Simulation summary

Crystal & Symmetry & System & Functional & Calculated electronic band gap [eV] \\
\hline
AuAgCuIn(11-20) & No. 156 & 7.5 Å film & PBEsol & 0.00 \\
SrGe2P2 & R-3m & sheet, 2 layers & BEEF-vdW & 0.36 \\